DFT results

formula, system, functional, remark, result
SiH4 on clean tetragonal SrTiO3(001) with an outermost SrO layer, molecularly adsorbed at 0.83 per nm², RPBE-D3//r2SCAN+rVV10, not checked against measurements; the real surface's reconstruction is left out, adsorption energy (negative if bound) -1.17 eV
"PH3 adsorbed on chlorinated monoclinic HfO2(-111), with 2.3 terminal Cl and 6.9 bridging Cl per nm²", "coverage 0.76 per nm², intact", RPBE-D3//r2SCAN+rVV10, not checked against measurements, adsorption energy (negative if bound) -0.22 eV
AlMe2(OiPr) adsorbed on bare AlN(10-10), molecularly adsorbed at 0.59 per nm², ωB97M-V//r2SCAN+rVV10, "not checked against measurements; counts from the monomer, though the vapour can be largely dimers; at best metastable, as a reacted form is lower in r2SCAN+rVV10", adsorption energy (negative if bound) -4.20 eV
CH3CH(CH3)NCCH2 adsorbed on Ni/Si-terminated NiSi(111), -, RPBE//rev-vdW-DF2, the same calculation in rev-vdW-DF2 missed its lab check, "adsorption energy (negative if bound) -1.29 eV; formation energy (against CH4(g), NH3(g) and H2(g)) 5.49 eV"
SiH3OC(CF3)(CHC(CF3)(O)) adsorbed on Cu(111), -, RPBE//rev-vdW-DF2, the same calculation in rev-vdW-DF2 missed its lab check, "adsorption energy (negative if bound) 1.41 eV; formation energy (against H2O(g), CH4(g), SiH4(g), HF(g) and H2(g)) 12.72 eV"
AlMe2Cl adsorbate on pristine NiAl(110), molecularly adsorbed at 1.08 per nm², vdW-DF2, "the same calculation in r2SCAN+rVV10 missed its lab check; counts from the monomer, though the vapour can be largely dimers", adsorption energy (negative if bound) -0.62 eV
Si2H6 adsorbed on bare Co(0001), "coverage 1.19 per nm², intact", RPBE, "the same calculation in r2SCAN+rVV10 missed its lab check; partly dissociated, with a bond stretched by over 18%; at best metastable, as a reacted form is lower in r2SCAN+rVV10", adsorption energy (negative if bound) -2.23 eV
"Ta(NMe2)5 adsorbed on Si(111), with one CH3 on each top Si atom", "coverage 0.87 per nm², intact", HSE06-D3//r2SCAN+rVV10, not checked against measurements, adsorption energy (negative if bound) -0.65 eV